| Formula | Space group | Functional | Enthalpy of formation [eV/atom] |
|---|---|---|---|
| KTP-type KCrPO4F | - | r²SCAN+U | -2.69 |
| Ta4Cu2N | Fd-3m | DFT (r2SCAN) | -0.49 |
| PuBiRb2O6 | Fm-3m, #225 | DFT (r2SCAN) | -2.06 |
| Ba3Li4Sb4 | Immm, #71 | r²SCAN+rVV10 | -1.07 |
| Lu(CO3)(OH) | P2_12_12_1, #19 | DFT (r2SCAN) | -2.29 |
| C16H12N2 | P2_1/c, #14 | r²SCAN+rVV10 | -0.02 |
| NaKB2Cl8 | R-3, #148 | r²SCAN+rVV10 | -1.55 |
| Pd2Te3Se | C2/m, #12 | r²SCAN+rVV10 | -0.27 |